dissociation of adsorbed PF3 into adsorbed PF2 and an adsorbed F atom on Ni-terminated δ-Ni2Si(100) (axes b < a < c)
functional: harmonic transition-state theory on RPBE//rev-vdW-DF2
log10 of the forward rate constant in s⁻¹ (200 °C): -1.3
log10 of the forward rate constant in s⁻¹ (300 °C): 1.2
log10 of the forward rate constant in s⁻¹ (400 °C): 2.9
log10 of the backward rate constant in s⁻¹ (300 °C, per site at unit coverages): 1.3
log10 of the reaction probability per collision from the gas (300 °C): -5.8

reaction TiI4* + SiCl3* → TiI3* + SiCl3I* on Si-terminated TiSi(210) (axes b < c < a)
functional: harmonic transition-state theory on RPBE//rev-vdW-DF2
remark: close to its periodic image, so may depend on the cell's size; a lower path, on which other bonds change too, may exist; a much lower path may exist
log10 of the forward rate constant in s⁻¹ (200 °C, per site at unit coverages): -10.0
log10 of the forward rate constant in s⁻¹ (300 °C, per site at unit coverages): -6.0
log10 of the forward rate constant in s⁻¹ (400 °C, per site at unit coverages): -3.2
log10 of the backward rate constant in s⁻¹ (300 °C, per site at unit coverages): 0.3

transfer of one CH3CH(CH2)CH3 ligand from adsorbed Al(CH3CH(CH2)CH3)(CH3) to the Al-terminated γ-TiAl(110) surface to leave adsorbed Al(CH3)
functional: harmonic transition-state theory on RPBE//rev-vdW-DF2
remark: no saddle, as the path falls straight to the products
log10 of the forward rate constant in s⁻¹ (200 °C): 12.0
log10 of the forward rate constant in s⁻¹ (300 °C): 12.2
log10 of the forward rate constant in s⁻¹ (400 °C): 12.3
log10 of the backward rate constant in s⁻¹ (300 °C, per site at unit coverages): 9.1

MoO(C2H4)F3* → MoOF3* + C2H4* on Mo(110)
functional: harmonic transition-state theory on RPBE//rev-vdW-DF2
log10 of the forward rate constant in s⁻¹ (200 °C): 10.0
log10 of the forward rate constant in s⁻¹ (300 °C): 10.5
log10 of the forward rate constant in s⁻¹ (400 °C): 10.8
log10 of the backward rate constant in s⁻¹ (300 °C, per site at unit coverages): 3.3

dissociation of adsorbed SiIOH into adsorbed OH and SiI on the Si-terminated (112) surface of tetragonal MoSi2
functional: harmonic transition-state theory on optB88-vdW//rev-vdW-DF2
remark: the same calculation in rev-vdW-DF2 missed its lab check on barriers; no saddle, as the path falls straight to the products; further bonds break past the saddle
log10 of the forward rate constant in s⁻¹ (200 °C): 10.7
log10 of the forward rate constant in s⁻¹ (300 °C): 11.0
log10 of the forward rate constant in s⁻¹ (400 °C): 11.3

reaction Ti(N(CH3)2)2* → Ti(N(CH3)2)* + N(CH3)2* on Si-terminated C49-TiSi2(021) (axes a < c < b)
functional: harmonic transition-state theory on optB88-vdW//rev-vdW-DF2
remark: the same calculation in rev-vdW-DF2 missed its lab check on barriers
log10 of the forward rate constant in s⁻¹ (200 °C): 9.7
log10 of the forward rate constant in s⁻¹ (300 °C): 10.3
log10 of the forward rate constant in s⁻¹ (400 °C): 10.7
log10 of the backward rate constant in s⁻¹ (300 °C, per site at unit coverages): 7.8

bond scission in adsorbed NH3 yielding NH2* + H* on the Ni/Si termination of NiSi(010) (Miller indices for b < a < c)
functional: harmonic transition-state theory on RPBE//rev-vdW-DF2
log10 of the forward rate constant in s⁻¹ (200 °C): 7.6
log10 of the forward rate constant in s⁻¹ (300 °C): 8.5
log10 of the forward rate constant in s⁻¹ (400 °C): 9.1
log10 of the backward rate constant in s⁻¹ (300 °C, per site at unit coverages): 6.1
log10 of the reaction probability per collision from the gas (300 °C): -3.0

reaction Rh(C2H4)2(Cp)* → Rh(C2H4)2* + (Cp)* on Al/Rh-terminated RhAl(110)
functional: harmonic transition-state theory on r2SCAN+rVV10//rev-vdW-DF2
remark: the same calculation in rev-vdW-DF2 missed its lab check on barriers; the saddle is mainly another motion than the bond's breaking
log10 of the forward rate constant in s⁻¹ (200 °C): 1.9
log10 of the forward rate constant in s⁻¹ (300 °C): 3.7
log10 of the forward rate constant in s⁻¹ (400 °C): 5.0
log10 of the backward rate constant in s⁻¹ (300 °C, per site at unit coverages): -11.3
log10 of the reaction probability per collision from the gas (300 °C): -5.6

the reaction CH2* + O* → CH* + OH* on Pt(111)
functional: harmonic transition-state theory on RPBE//rev-vdW-DF2
log10 of the forward rate constant in s⁻¹ (200 °C, per site at unit coverages): -0.4
log10 of the forward rate constant in s⁻¹ (300 °C, per site at unit coverages): 2.0
log10 of the forward rate constant in s⁻¹ (400 °C, per site at unit coverages): 3.7
log10 of the backward rate constant in s⁻¹ (300 °C, per site at unit coverages): -3.6

SiCl2* dissociation to SiCl* + Cl* over the Ru/Si-terminated CsCl-type RuSi(110) slab
functional: harmonic transition-state theory on optB88-vdW//rev-vdW-DF2
remark: the same calculation in rev-vdW-DF2 missed its lab check on barriers
log10 of the forward rate constant in s⁻¹ (200 °C): 6.4
log10 of the forward rate constant in s⁻¹ (300 °C): 7.5
log10 of the forward rate constant in s⁻¹ (400 °C): 8.2
log10 of the backward rate constant in s⁻¹ (300 °C, per site at unit coverages): 11.4
log10 of the reaction probability per collision from the gas (300 °C): 0.0

decomposition of surface-bound SiCl3CH2CHCH2 to surface-bound CH2CHCH2 and SiCl3 on silicon-terminated CoSi2(111)
functional: harmonic transition-state theory on rev-vdW-DF2
remark: this method missed its lab check on barriers
log10 of the forward rate constant in s⁻¹ (200 °C): -1.4
log10 of the forward rate constant in s⁻¹ (300 °C): 1.3
log10 of the forward rate constant in s⁻¹ (400 °C): 3.1
log10 of the backward rate constant in s⁻¹ (300 °C, per site at unit coverages): -6.3
log10 of the reaction probability per collision from the gas (300 °C): -12.5

reaction hfac* → CHC(CF3)O* + CF3CO* on Ir(111), hfac: hexafluoroacetylacetonate
functional: harmonic transition-state theory on rev-vdW-DF2
remark: this method missed its lab check on barriers
log10 of the forward rate constant in s⁻¹ (200 °C): 8.8
log10 of the forward rate constant in s⁻¹ (300 °C): 9.6
log10 of the forward rate constant in s⁻¹ (400 °C): 10.2
log10 of the backward rate constant in s⁻¹ (300 °C, per site at unit coverages): 5.1

the reaction Al(CH2CHCH2)I2* → AlI2* + CH2CHCH2* on Al/Co-terminated CoAl(110)
functional: harmonic transition-state theory on RPBE//rev-vdW-DF2
remark: an adsorbate has partly split; close to its periodic image, so may depend on the cell's size; only an estimate, as no saddle converged
log10 of the forward rate constant in s⁻¹ (200 °C): 8.2
log10 of the forward rate constant in s⁻¹ (300 °C): 9.1
log10 of the forward rate constant in s⁻¹ (400 °C): 9.8

the reaction Mo(NH2)Br3* → MoBr3* + NH2* on Mo/N-terminated β-Mo2N(001)
functional: harmonic transition-state theory on r2SCAN+rVV10//rev-vdW-DF2
remark: the same calculation in rev-vdW-DF2 missed its lab check on barriers; may include the slab's own magnetism; a reactant or product has no intact minimum; further bonds break past the saddle
log10 of the forward rate constant in s⁻¹ (200 °C): -0.9
log10 of the forward rate constant in s⁻¹ (300 °C): 1.5
log10 of the forward rate constant in s⁻¹ (400 °C): 3.2

decomposition SiH2N(CH3)2* → SiHN(CH3)2* + H* over Si-terminated IrSi(011), indexed with b < a < c
functional: harmonic transition-state theory on optB88-vdW//rev-vdW-DF2
remark: the same calculation in rev-vdW-DF2 missed its lab check on barriers
log10 of the forward rate constant in s⁻¹ (200 °C): 8.1
log10 of the forward rate constant in s⁻¹ (300 °C): 8.9
log10 of the forward rate constant in s⁻¹ (400 °C): 9.5
log10 of the backward rate constant in s⁻¹ (300 °C, per site at unit coverages): 7.2

CHCOH* → CCOH* + H* on Ru(10-15)
functional: harmonic transition-state theory on r2SCAN+rVV10//rev-vdW-DF2
remark: the same calculation in rev-vdW-DF2 missed its lab check on barriers
log10 of the forward rate constant in s⁻¹ (200 °C): 12.0
log10 of the forward rate constant in s⁻¹ (300 °C): 12.2
log10 of the forward rate constant in s⁻¹ (400 °C): 12.4
log10 of the backward rate constant in s⁻¹ (300 °C, per site at unit coverages): 6.6
log10 of the reaction probability per collision from the gas (300 °C): 0.0

reaction Pt(Cp)* → Pt(cyclo[CCHCHCHCH])* + H* on Si-terminated PtSi(011) (axes b < a < c)
functional: harmonic transition-state theory on optB88-vdW//rev-vdW-DF2
remark: the same calculation in rev-vdW-DF2 missed its lab check on barriers; the barrier may be too low, as DFT didn't follow the whole path
log10 of the forward rate constant in s⁻¹ (200 °C): 5.5
log10 of the forward rate constant in s⁻¹ (300 °C): 7.0
log10 of the forward rate constant in s⁻¹ (400 °C): 8.0
log10 of the backward rate constant in s⁻¹ (300 °C, per site at unit coverages): 3.7

reaction Rh(Me-amd)(CO)2* → Rh(CH3NC(CH2)NCH3)(CO)2* + H* on Si-terminated MnP-type RhSi(011) (axes b < a < c), Me-amd: N,N'-dimethylacetamidinate
functional: harmonic transition-state theory on r2SCAN+rVV10//rev-vdW-DF2
remark: the same calculation in rev-vdW-DF2 missed its lab check on barriers
log10 of the forward rate constant in s⁻¹ (200 °C): 0.8
log10 of the forward rate constant in s⁻¹ (300 °C): 2.6
log10 of the forward rate constant in s⁻¹ (400 °C): 3.9
log10 of the backward rate constant in s⁻¹ (300 °C, per site at unit coverages): 3.5
log10 of the reaction probability per collision from the gas (300 °C): 0.0

elementary step Zr(CH2)(CH3)* → Zr(CH3)* + CH2* over silicon-terminated ZrSi2(021) indexed with c < a < b
functional: harmonic transition-state theory on RPBE//rev-vdW-DF2
remark: the barrier may be too low, as DFT didn't follow the whole path
log10 of the forward rate constant in s⁻¹ (200 °C): 1.8
log10 of the forward rate constant in s⁻¹ (300 °C): 3.7
log10 of the forward rate constant in s⁻¹ (400 °C): 5.1
log10 of the backward rate constant in s⁻¹ (300 °C, per site at unit coverages): 5.2

the reaction CHOH* → HCO* + H* on Si-terminated TaSi2(10-12)
functional: harmonic transition-state theory on optB88-vdW//rev-vdW-DF2
remark: the same calculation in rev-vdW-DF2 missed its lab check on barriers; the surface itself rearranges
log10 of the forward rate constant in s⁻¹ (200 °C): 9.7
log10 of the forward rate constant in s⁻¹ (300 °C): 10.3
log10 of the forward rate constant in s⁻¹ (400 °C): 10.7
log10 of the backward rate constant in s⁻¹ (300 °C, per site at unit coverages): 4.3

CH3NCH2O* → CH3NCH2* + O* on Cu(111)
functional: harmonic transition-state theory on RPBE//rev-vdW-DF2
log10 of the forward rate constant in s⁻¹ (200 °C): 7.4
log10 of the forward rate constant in s⁻¹ (300 °C): 8.5
log10 of the forward rate constant in s⁻¹ (400 °C): 9.3
log10 of the backward rate constant in s⁻¹ (300 °C, per site at unit coverages): 7.1

Sc(C2H5)Cl2(ads) → Sc(C2H4)Cl2(ads) + H(ads) on Al3Sc(111) with mixed Al/Sc termination
functional: harmonic transition-state theory on rev-vdW-DF2
remark: this method missed its lab check on barriers; the barrier may be too low, as DFT didn't follow the whole path
log10 of the forward rate constant in s⁻¹ (200 °C): 6.1
log10 of the forward rate constant in s⁻¹ (300 °C): 7.4
log10 of the forward rate constant in s⁻¹ (400 °C): 8.3
log10 of the backward rate constant in s⁻¹ (300 °C, per site at unit coverages): 8.5

BF3* → BF2* + F* on Rh(211)
functional: harmonic transition-state theory on RPBE//rev-vdW-DF2
remark: the reactant is unbound in this method, so this means little
log10 of the forward rate constant in s⁻¹ (200 °C): 1.9
log10 of the forward rate constant in s⁻¹ (300 °C): 3.5
log10 of the forward rate constant in s⁻¹ (400 °C): 4.7

surface step AlH(CH3)2Br* + TaBr4* → Ta(CH3)Br4* + AlH(CH3)Br* on the aluminum-terminated (110) face of Al3Ta
functional: harmonic transition-state theory on optB88-vdW//rev-vdW-DF2
remark: the same calculation in rev-vdW-DF2 missed its lab check on barriers; a lower path, on which other bonds change too, may exist; only an estimate, as no saddle converged
log10 of the forward rate constant in s⁻¹ (200 °C, per site at unit coverages): -11.7
log10 of the forward rate constant in s⁻¹ (300 °C, per site at unit coverages): -7.7
log10 of the forward rate constant in s⁻¹ (400 °C, per site at unit coverages): -4.8
log10 of the backward rate constant in s⁻¹ (300 °C, per site at unit coverages): -0.7

reaction Ni(iPr-amd)* → Ni(CH3CH(CH2)NC(CH3)NCH(CH3)CH3)* + H* on Al/Ni-terminated NiAl(110), iPr-amd: N,N'-diisopropylacetamidinate
functional: harmonic transition-state theory on optB88-vdW//rev-vdW-DF2
remark: the same calculation in rev-vdW-DF2 missed its lab check on barriers; the barrier may be too low, as DFT didn't follow the whole path
log10 of the forward rate constant in s⁻¹ (200 °C): 5.1
log10 of the forward rate constant in s⁻¹ (300 °C): 6.5
log10 of the forward rate constant in s⁻¹ (400 °C): 7.4
log10 of the backward rate constant in s⁻¹ (300 °C, per site at unit coverages): 11.2

SiHI2(ads) → SiI2(ads) + H(ads) on Si-terminated Mo3Si(110)
functional: harmonic transition-state theory on RPBE//rev-vdW-DF2
log10 of the forward rate constant in s⁻¹ (200 °C): 8.4
log10 of the forward rate constant in s⁻¹ (300 °C): 9.2
log10 of the forward rate constant in s⁻¹ (400 °C): 9.8
log10 of the backward rate constant in s⁻¹ (300 °C, per site at unit coverages): 11.9

formation of Ta(NH)I* and HI* from Ta(NH)I2* and H* on the nitrogen-terminated (10-11) facet of ε-TaN
functional: harmonic transition-state theory on rev-vdW-DF2
remark: this method missed its lab check on barriers; no saddle, and the path may rise further
log10 of the forward rate constant in s⁻¹ (200 °C, per site at unit coverages): -16.2
log10 of the forward rate constant in s⁻¹ (300 °C, per site at unit coverages): -11.2
log10 of the forward rate constant in s⁻¹ (400 °C, per site at unit coverages): -7.7
log10 of the backward rate constant in s⁻¹ (300 °C, per site at unit coverages): 9.3

the reaction WCl5* + Zn* → WCl4* + ZnCl* on W(110)
functional: harmonic transition-state theory on r2SCAN+rVV10//rev-vdW-DF2
remark: the same calculation in rev-vdW-DF2 missed its lab check on barriers; only an estimate, as no saddle converged
log10 of the forward rate constant in s⁻¹ (200 °C, per site at unit coverages): 11.1
log10 of the forward rate constant in s⁻¹ (300 °C, per site at unit coverages): 11.3
log10 of the forward rate constant in s⁻¹ (400 °C, per site at unit coverages): 11.5
log10 of the backward rate constant in s⁻¹ (300 °C, per site at unit coverages): 7.8

SiF2I2(ads) → SiFI2(ads) + F(ads) on CoSi(100) with mixed Co/Si termination
functional: harmonic transition-state theory on RPBE//rev-vdW-DF2
remark: only an estimate, as no saddle converged
log10 of the forward rate constant in s⁻¹ (200 °C): 3.6
log10 of the forward rate constant in s⁻¹ (300 °C): 5.3
log10 of the forward rate constant in s⁻¹ (400 °C): 6.4
log10 of the backward rate constant in s⁻¹ (300 °C, per site at unit coverages): -3.2
log10 of the reaction probability per collision from the gas (300 °C): -10.9

Al(CH3CH(CH2)CH3)Cl* → Al(CH3CH(CH2)CH3)* + Cl* on Al-terminated Al3Ti(110)
functional: harmonic transition-state theory on rev-vdW-DF2
remark: this method missed its lab check on barriers
log10 of the forward rate constant in s⁻¹ (200 °C): 10.3
log10 of the forward rate constant in s⁻¹ (300 °C): 10.7
log10 of the forward rate constant in s⁻¹ (400 °C): 11.0
log10 of the backward rate constant in s⁻¹ (300 °C, per site at unit coverages): 12.8